Within r2SCAN meta-GGA, the Co-decorated Σ17 (410)[001] symmetric tilt GB in face-centred cubic Cu (1.26 solute atoms per nm²) (remark: this method missed its lab check; the functionals disagree on the sign) is found to have a segregation energy from its most stable site in bulk Cu (negative if bound) (most stable site) of -0.12 eV.
H interface diffusion at the Cu(111) ∥ α-Al2O3(0001) CSL interface (Al-terminated) (matched at 13:4 surface cells, rotated by 13.9°, Al2O3 strained by -4.2% and -4.2%) was studied in r2SCAN meta-GGA (remark: this method missed its lab check; an idealized interface; the cell's two interfaces act on each other across the thin layer), where its segregation energy from its most stable site in bulk Cu (negative if bound) equals -0.48 eV.
Zr diffusion along the coincidence interface of Cu(001) with TiN(001) (matched at 13:9 surface cells, rotated by 33.7°, TiN strained by 1.5% and 1.5%) was studied in DFT (PBEsol) (remark: the same calculation in r2SCAN missed its lab check; an idealized interface), where its segregation energy from its most stable site in bulk Cu (negative if bound) equals -1.43 eV.